DFT-PBE run on TaNbCN (Pmm2), -2% uniaxial strain along [010] finished: lattice constant a = 3.015 Å, cell parameter along the b axis = 5.632 Å, unit-cell edge length c = 5.224 Å, density = 11.23 g/cm^3, avg. NN distance r_NN = 2.219 Å, distance from nitrogen to the closest atom in its first coordination shell = 2.203 Å